Simulation summary

When hexagonal cobaltous oxide is calculated with HSE06 hybrid DFT, the calculated E_gap is 2.2 eV.

When Y2Ir in Pnnm is calculated with r2SCAN meta-GGA, the G is 24 GPa and the E is 64 GPa.

We ran r2SCAN meta-GGA on monoclinic ZnMo₃Si₅ in C2, no. 5 and found that its magnetic moment per atom is 0.0 Bohr magnetons per atom.

When tetragonal VNbO₅ in P4/n, no. 85 is calculated with r2SCAN+U+rVV10, the incompressibility is 51 GPa.

We ran r2SCAN+rVV10 on triclinic AlBe₆Zn₈LiS₁₆ in P1, no. 1 and found that its incompressibility is 83 GPa.

When rhombohedral VLi₂B₄(0001) in R3̄m, no. 166 (slab: large) is calculated with r2SCAN meta-GGA, the ΔE_H* (r2SCAN) is -0.33 eV, the DFT-r2SCAN CH₃ adsorption energy is 0.39 eV and the E_ads(H) − E_ads(CH₃) (r²SCAN) is -0.72 eV.

When rhombohedral La₄C₉ in R3c, no. 161 is calculated with r2SCAN+rVV10, the density ρ is 5.47 g/cm³ and the cohesive energy (E_coh) is 6.94 eV/atom.

We ran DFT (PBEsol) on the (201) surface of PtGe3O8 in P-421m and found that its surface energy per unit area is 1.3 J m-2.

When Ba35GdGe15SiO4 in Pm is calculated with r2SCAN meta-GGA, the magnetic moment per atom is 0.0 Bohr magnetons per atom.

Measurements on WO3 (P21/c) find a density of 7.16 g/cm³ (crystalline, approximate). We ran r2SCAN+U on monoclinic tungstia in P2₁/c, no. 14 and found that its density ρ is 7.21 g/cm³ and its formation energy ΔE_cp relative to the most competing phases is -57 meV per atom.

When tetragonal Ru₄Sc₅Ba in P4/nmm, no. 129 is calculated with DFT (PBEsol), the E_surf for the lowest-energy termination of the most easily formed face is 0.33 J m-2 and the Φ (lowest-energy face, lowest-energy termination) is 2.46 eV.

We ran r2SCAN meta-GGA on tetragonal ZrSc₂N₃ in I4/mmm, no. 139 and found that its incompressibility is 232 GPa.

We ran r2SCAN meta-GGA on FeNi9Ga2 in P-3m1 and found that its average volume per atom is 11 Å³ per atom.

We ran r2SCAN meta-GGA on cubic TaAlPbBaO₆ in F4̄3m, no. 216 and found that its average volume per atom is 12 Å³ per atom.

We ran r2SCAN+rVV10 on monoclinic ZnCdCuTe₃ in C2/m, no. 12 and found that its average volume per atom is 29 Å³ per atom.

When CuAu-ordered Ga₀.₅Al₀.₅As(112) in P4̄m2, no. 115 is calculated with r2SCAN meta-GGA (remark: on (112), N next to Al, H to As), the r²SCAN barrier height ΔE‡ for dissociating adsorbed NH₃ is 1.14 eV, the r2SCAN saddle-point energy for NH₃ dissociation is -0.44 eV and the r²SCAN co-adsorption energy of adjacent NH₃ fragments is -0.78 eV.